DFT results

When Nb₂TaSi₂ (P4/mbm) is calculated with DFT (r2SCAN), the modulus of rigidity (G) is 127 GPa and the elastic modulus is 318 GPa.
When Al₄Y₂Sr₆O₁₅ (C2) is calculated with DFT (r2SCAN), the modulus of rigidity (G) is 59 GPa and the elastic modulus is 148 GPa.
When NiTmSi₂ (Cmcm) is calculated with DFT (r2SCAN), the modulus of rigidity (G) is 72 GPa and the elastic modulus is 184 GPa.
We ran DFT (r2SCAN) on RuCd₁₆Si₁₅N₃₂ (P1) and found that its modulus of rigidity (G) is 89 GPa and its elastic modulus is 231 GPa.
We ran DFT (r2SCAN) on AlHfAu₂ (Fm3̄m) and found that its modulus of rigidity (G) is 25 GPa and its elastic modulus is 70 GPa.
We ran DFT (r2SCAN) on IrNaO₂ (R3̄m) and found that its modulus of rigidity (G) is 73 GPa and its elastic modulus is 186 GPa.
When PbVO3 (P4mm) is calculated with r²SCAN+U, the modulus of rigidity (G) is 45 GPa and the elastic modulus is 109 GPa.
When TaSb (P2₁3) is calculated with DFT (r2SCAN), the modulus of rigidity (G) is 66 GPa and the elastic modulus is 172 GPa.
We ran r²SCAN+U on WFeNdNaO₆ (P2₁) and found that its modulus of rigidity (G) is 54 GPa and its elastic modulus is 142 GPa.
When Al₂BaSb₂O₇ (R32) is calculated with r²SCAN+rVV10, the modulus of rigidity (G) is 25 GPa and the elastic modulus is 66 GPa.
We ran DFT (r2SCAN) on spinel MnO₂ and found that its modulus of rigidity (G) is 74 GPa and its elastic modulus is 183 GPa.
We ran DFT (r2SCAN) on Al₃₁NiO₄₈ (P1) and found that its modulus of rigidity (G) is 133 GPa and its elastic modulus is 340 GPa.